DFT results

Task: estimate the GGA-PBEsol result for AuBaMg2Zn [I4mm].
Answer: calculated VBM–CBM gap 0.00 eV

Q: What does GGA-PBEsol give for CdCo2P2 [I4/mmm] (+0.75% biaxial strain in the (100) plane) (remark: without LO-TO splitting)?
A: The highest Γ-point phonon frequency is 468 cm-1.